Simulation summary

1. LiNi3Ga [No. 62]: DFT-r2SCAN bulk modulus 139 GPa
2. RhPd2 [No. 139]: DFT-PBEsol bulk modulus 219 GPa
3. Ac2Ir [No. 62]: DFT-r2SCAN bulk modulus 35 GPa
4. Li2CuCo2O6 [No. 12]: r2SCAN+U bulk modulus 118 GPa
5. Rb2TaNiSe4 [No. 15]: r2SCAN+rVV10 bulk modulus 22 GPa
6. KCaFe4P4 [No. 123]: DFT-PBEsol bulk modulus 76 GPa
7. Sc2Ti3Ge4 [No. 14]: DFT-r2SCAN bulk modulus 114 GPa
8. NaSb [No. 14]: r2SCAN+rVV10 bulk modulus 24 GPa
9. Mn24BrF47 [P1]: r2SCAN+U bulk modulus 78 GPa
10. Ta2CoSi2 [No. 12]: DFT (LDA) bulk modulus 246 GPa
11. Mn4Ni15Sb [No. 123]: DFT-r2SCAN bulk modulus 187 GPa
12. Fe2Al3 [No. 139]: DFT-r2SCAN bulk modulus 123 GPa
13. Pd3Bi [No. 51]: r2SCAN+rVV10 bulk modulus 147 GPa
14. La2Al2Ge3 [No. 12]: r2SCAN+rVV10 bulk modulus 73 GPa
15. IrO2 [P42/mnm]: DFT-r2SCAN bulk modulus 299 GPa
16. PdGeS [Pca21]: r2SCAN+rVV10 bulk modulus 125 GPa
17. AgHgBr3 [No. 11]: r2SCAN+D4 bulk modulus 16 GPa
18. Tl3BiTe2 [No. 139]: r2SCAN+rVV10 bulk modulus 42 GPa
19. Ag2SnTe2S [No. 9]: DFT-r2SCAN bulk modulus 42 GPa
20. SrMg6In2 [No. 123]: DFT-r2SCAN bulk modulus 39 GPa
21. Ca2GeS4 [No. 62]: DFT-r2SCAN bulk modulus 45 GPa
22. MgHfF6 [No. 225]: DFT-r2SCAN bulk modulus 83 GPa
23. Zr3CoN [No. 63]: DFT-r2SCAN bulk modulus 159 GPa
24. BiMoO4 [No. 13]: DFT-r2SCAN bulk modulus 150 GPa